## H/Si(100)-(2×1) with H-Si-Si-H dimers, etch step (*Si)2(*SiH)SiH + CF3(g) → (*Si)2(*SiH)Si• + CHF3(g) (CF3• taking H), cell area 1.18 nm²
r²SCAN+rVV10 results
C-H distance at the transition state (a bond that the reaction forms): 1.88 Å
scissile Si–H bond length in the transition structure: 1.55 Å